Q: What does DFT-PBEsol give for ordered In0.5Ga0.5P in No. 156 (-1.6% biaxial strain in the (0001) plane)?
A: The strain normal to the (0001) plane is 0.762 %.